First-principles data

Crystal & Symmetry & System & Theory & Remark & Result \\
\hline
an O vacancy in amorphous In-Ga-Zn oxide (In:Ga:Zn = 3:1:2) & - & Fermi level at the conduction band minimum, against ½O2 & DD-PBE0 & a learned potential made the glass; not checked against measurements & standard deviation over samples of the lowest formation energy plus long-range migration barrier (charge +2) 0.25 eV \\
clean TiN(100) & - & reaction [C2H3O2]* + MoO2Br2 → Br* + [C2H3O2]MoO2Br* at a full inhibitor layer of acetic acid (bound by AcOH → C2H3O2* + ½ H2; 5.6 per nm²), in-plane cell area 1.78 nm², pressure of the gas 10 Pa & transition-state theory on optB88-vdW//r2SCAN+rVV10 & not checked against measurements; from a constrained structure, not a true saddle; in the adsorbed product the ligand only bridges to the surface; the constraint may raise the top; with estimated vibrations & log10 of the reverse rate constant in s⁻¹ (400 °C) 7.2 \\
the transition state for diffusion of N into the Mo(110) surface & - & 1.8 N atoms/nm², between its most stable site up to 2.15 Å deep and that 2.15 to 4.3 Å deep & rev-vdW-DF2 & - & height of N above the clean surface's top atoms -2.63 Å; distance from N to the nearest Mo 1.95 Å; Bader charge of N -1.34 e \\
B substituting for one Ti atom at a depth of 4.0 Å in Al-terminated Al3Ti(110) & - & relaxed B position: off-site & RPBE on rescaled rev-vdW-DF2 geometries & the same calculation in rev-vdW-DF2 missed its lab check on pure metals & substitution energy (B taken from gaseous BH3 minus 3/2 H2, Ti returned to solid Ti) 2.33 eV \\
trigonal Te & P3121 & interstitial Cu & r2SCAN+rVV10 with HSE06 band edges + a hydrogenic model with r2SCAN's band mass & an unsure finite-size correction; a lower state may be missing; spin-orbit coupling matters here, and is left out; less sure for a partly filled d or f shell; this method missed its lab check & transition level above valence band (+1/0) 0.61 eV; transition level below conduction band (+1/0) 0.00 eV \\
gaseous FeF(CO)4 & - & name: tetracarbonylfluoroiron & binary-encounter-Bethe (BEB) theory on Hartree-Fock orbitals with an ωB97M-V threshold & not checked against measurements; its ionization threshold is unsure; Hartree-Fock's electronic state may differ from DFT's & total electron-impact ionization cross section at 70 eV 12.3 Å²; total electron-impact ionization cross section at 100 eV 13.2 Å²; total electron-impact ionization cross section at 200 eV 12.0 Å²; total electron-impact ionization cross section at 500 eV 7.92 Å²; total electron-impact ionization cross section at 1000 eV 5.04 Å² \\
fluorine substituting for oxygen in amorphous indium gallium zinc oxide (In:Ga:Zn = 2:1:1) & - & parent site O, CN = 3: Ga (1.79 Å), Zn (1.93 Å), In (2.08 Å) & r²SCAN & a learned potential made the glass; not checked against measurements; one site in one model & reaction energy of filling the O vacancy (negative if favourable) (from ½F2, charge 0 when empty and +1 when filled, Fermi level at the conduction band minimum) -4.97 eV; reaction energy of filling the O vacancy (negative if favourable) (from ½F2, charge +2 when empty and +1 when filled, Fermi level at the conduction band minimum) -4.86 eV \\
gaseous Sb(OMe)⁺ & - & cation of: methoxoantimony & ωB97M-V//ωB97X-D3(BJ) & - & ground-state spin multiplicity 2 \\
single molybdenum atom on the (0001) face of magnesium & - & - & transition-state theory on PBEsol with r2SCAN+rVV10's prefactor & the same calculation in r2SCAN+rVV10 missed its lab check on barriers; only a scale, as the barrier is under 3 kT & rate per path of hopping in the easiest direction (25 °C) 1.3e+11 s⁻¹; rate per path of hopping in the easiest direction (100 °C) 2e+11 s⁻¹; rate per path of hopping in the easiest direction (250 °C) 3.2e+11 s⁻¹; rate per path of hopping in the easiest direction (400 °C) 4.2e+11 s⁻¹ \\
dissociation of gaseous Si2Br6 into two SiBr3 fragments & - & parent molecule: hexabromodisilane & B2GP-PLYP-D3(BJ)//ωB97X-D3(BJ) & not checked against measurements & bond dissociation energy at 0 K 3.16 eV \\
prereaction complex for gas-phase formation of GaClF2 and HF from GaF3 and HCl by protonolysis & - & spin multiplicity 1 & PBE0-D3(BJ)//ωB97X-D3(BJ) & not checked against measurements & enthalpy at 298 K relative to the separated reactants -45.2 kJ/mol \\
the aqueous cleavage of the Si-O bond of Si(OH)-O at a bridgehead of the cage Si(OSiH2O)3SiH (a cluster model of SiO2) by F⁻ & - & 3 further explicit waters, etchant at 1 mol/L, associative path & PBE0-D3(BJ)/SMD//B3LYP-D4 & this method missed its lab check & Gibbs energy of the reactant complex relative to the separated reactants (25 °C) 18.1 kJ/mol; Gibbs energy of the first transition state relative to the separated reactants (Si-F forms, 25 °C) 55.0 kJ/mol; Gibbs energy of the intermediate relative to the separated reactants (adduct, 25 °C) 28.2 kJ/mol; Gibbs energy of the second transition state relative to the separated reactants (Si-O breaks, 25 °C) 59.4 kJ/mol; Gibbs energy of the product complex relative to the separated reactants (25 °C) 17.5 kJ/mol \\
the reaction SiCl3OH* → SiCl2OH* + Cl* on Ru/Si-terminated CsCl-type RuSi(110) & - & - & harmonic transition-state theory on r2SCAN+rVV10//rev-vdW-DF2 & the same calculation in rev-vdW-DF2 missed its lab check on barriers & log10 of the forward rate constant in s⁻¹ (200 °C) 2.8; log10 of the forward rate constant in s⁻¹ (300 °C) 4.4; log10 of the forward rate constant in s⁻¹ (400 °C) 5.5; log10 of the backward rate constant in s⁻¹ (300 °C, per site at unit coverages) -2.3; log10 of the reaction probability per collision from the gas (300 °C) -6.8 \\
amorphous Al2O3 capacitor with TiN(001) electrodes & - & Al atom (bonded to 4 O at 1.74 to 1.78 Å; 4.9 Å into the amorphous Al2O3 from the electrode's outer plane) in a stack & r2SCAN ΔSCF & atoms' shifts narrowly missed their lab check; one small model of the interface; the stack has a lower, rebuilt form; the oxide's binding energies are probably too high & core-level Al 2p binding energy (from the Fermi level, calibrated to one measured line) 75.70 eV \\
Ni3SrGe2 & P63/mmc & relaxed using the r2SCAN functional & r2SCAN with spin–orbit coupling + Boltzmann transport with a constant mean free path & the same calculation in r2SCAN missed its lab check; so anisotropic that a polycrystal's value can lie far from the mean & ordinary weak-field Hall coefficient at 295 K (negative if electron-like) (field along a) 5.55 ×10⁻¹⁰ m³/C; ordinary weak-field Hall coefficient at 295 K (negative if electron-like) (field along c) 0.372 ×10⁻¹⁰ m³/C; ordinary weak-field Hall coefficient at 295 K (negative if electron-like) (averaged over directions) 3.82 ×10⁻¹⁰ m³/C \\
amorphous Ga-Zn-O with Ga:Zn = 2:1 & - & O atom (of a hydroxyl; neighbours Ga at 1.90 Å (which has 4 O), Zn at 1.99 Å (4 O), Zn at 2.19 Å (4 O); H at 1.005 Å; 1.01 Å from the defect) at interstitial H (charge -1; as a hydroxyl; nearest metals Ga at 2.4 Å, Zn at 2.4 Å, Ga at 2.7 Å, Ga at 2.9 Å and Ga at 2.9 Å) & LAK on r2SCAN geometries & such values missed their lab check; a learned potential made the glass; metals trap two of the electrons, and in HSE06 such forms are almost never as stable as charge +1; includes a lasting rearrangement of the glass & quadrupole coupling C_Q of ¹⁷O -4.34 MHz; field-gradient asymmetry η 0.78 \\